Computed values

With r2SCAN meta-GGA, we obtain for an atomically thin sheet of V₂MoO₈ (+1% uniaxial strain along a shortest lattice vector) a theoretical E_g^dir of 2.103 eV.